Simulation summary

2H-MoS2 (P63/mmc) with Re on 2% of the Mo sites (3.7×10²⁰ cm⁻³), bulk layered crystal, periodic array of neutral dopants, at the undoped r2SCAN+rVV10 lattice, no spin-orbit coupling; TASK on r²SCAN+rVV10 geometries (remark: not checked against measurements; its carriers are neither clearly free nor bound); energy of the conduction valley at K relative to the valley between Γ and K (undoped host): -0.072 eV